Q: What does r2SCAN give for intermetallic Ta2AgZn (Cmm2)?
A: The computed band gap with SOC is 0.00 eV.

Task: estimate the r2SCAN+rVV10 result for intermetallic K2SnBi (Pbcm).
Answer: computed band gap with SOC 0.00 eV

Q: What does r2SCAN give for intermetallic Pd3PtCu3 (R-3)?
A: The computed band gap with SOC is 0.00 eV.

Task: estimate the HSE06 result for the indium tin antimonide InSnSb (R3m).
Answer: computed band gap with SOC 0.00 eV

Q: What does r2SCAN give for the copper antimonide Cu3Sb (P6_3/mmc)?
A: The computed band gap with SOC is 0.00 eV.

Q: What does HSE06 give for the bismuth scandium nitride BiSc4N3 (P6_3/mmc)?
A: The computed band gap with SOC is 0.00 eV.

Task: estimate the r2SCAN result for intermetallic Ti2RhPt (P4/mmm).
Answer: computed band gap with SOC 0.00 eV

Task: estimate the r2SCAN result for intermetallic ScHfPt4Al2 (P-6m2).
Answer: computed band gap with SOC 0.00 eV

Q: What does r2SCAN+rVV10 give for MnTeSe (P3m1)?
A: The computed band gap with SOC is 0.00 eV.

Q: What does r2SCAN+rVV10 give for the copper gold aluminum telluride CuAu2AlTe4 (I-42m)?
A: The computed band gap with SOC is 0.00 eV.

Q: What does r2SCAN give for intermetallic CaScTaIr2 (I-4m2)?
A: The computed band gap with SOC is 0.00 eV.

Task: estimate the r2SCAN result for intermetallic PdAu3Sn4 (P2/c).
Answer: computed band gap with SOC 0.00 eV

Q: What does r2SCAN give for intermetallic Ca2Rh3Ir (R-3m)?
A: The computed band gap with SOC is 0.00 eV.

Q: What does r2SCAN give for Y2AuGe (P21/m)?
A: The computed band gap with SOC is 0.00 eV.

Task: estimate the r2SCAN result for ordered CaAuGa0.5Al1.5 (Cm).
Answer: computed band gap with SOC 0.00 eV

Task: estimate the HSE06 result for intermetallic Li4Sr2PbSn (Pmm2).
Answer: computed band gap with SOC 0.00 eV